First-principles data

ordered Ga₀.₅Al₀.₅As₀.₇₅Sb₀.₂₅ (C2), (001) biaxial strain, ε = -2% by DFT-PBEsol → energy difference ΔE with respect to the unstrained lattice 7.541 meV atom⁻¹, half-trace of the in-plane stress tensor (compression negative) -2.543 GPa
La3RhAl3Ge2 (P-62m) by PET-MAD-S 1.6 (machine-learned potential) → atomic volume 22.4 Å3/atom
Zr2InN (P63/mmc) by PET-OMat-S (machine-learned potential) (remark: without LO-TO splitting) → highest optical phonon frequency at Γ 494 cm^-1
BeCdZn₂Te₄ (R3m) by DFT (r2SCAN) (remark: without LO-TO splitting) → highest optical phonon frequency at Γ 465 cm^-1
MoNi₂Al (P4/mmm) by DFT-PBEsol → C13 180.9 GPa, C33 263.3 GPa, C44 156.3 GPa, Hill-averaged Poisson ratio 0.300, longitudinal sound speed in the polycrystalline material 6.491 km s⁻¹, aggregate shear-wave velocity VS 3.472 km s⁻¹
Mn8B3C (P422) by DFT (LDA) (remark: doubtful: it includes the strain energy of another functional's geometry) → heat of formation -0.36 eV/atom
NbCoSi (P4/nmm) by rMS-RPBEl → heat of formation -0.69 eV/atom
InAu₂Bi (Pm), under 8 GPa by DFT-PBEsol → density of electronic states g(E) within roughly 0.2 eV on either side of the Fermi level 0.360 states/eV per atom, mean Fermi velocity ⟨vF⟩ 10.04 10⁵ m/s
Nb4Si3GeS4 (I-42m), on the lattice of Nb4Si3GeSe4 by r2SCAN+D3(BJ) (remark: without LO-TO splitting) → highest optical phonon frequency at Γ 487 cm^-1
CrFe2Ni (P4/mmm), at 2.5 GPa by DFT-PBEsol (remark: doubtful) → atomic volume 10.6 Å3/atom
Ba₂ScRuO₆ (Fm3̄m) by DFT-PBEsol (remark: not the ground state) → net magnetization 0.27 μB/atom
La₄S₂TeSeH₄ (C2/m), +1.5% biaxial strain parallel to (010), zero out-of-plane strain by MGGAC → calculated smallest valence-to-conduction band gap at the same k-point 2.618 eV